Calculated properties

TM run on ZrTiPd14 in P4/mmm, neutral Pd vacancy (site 5 of 5), 32-atom cell, from the pure elements (remark: doubtful: it includes the strain energy of another functional's geometry) finished: defect formation energy = 2.06 eV